DFT-r2SCAN gives rhombohedral Np3PdCs2O12 in R-3m a net moment of 0.0 μB per atom. DFT-r2SCAN predicts that orthorhombic AlCo2Y2 in Immm has a net moment of 0.5 μB per atom.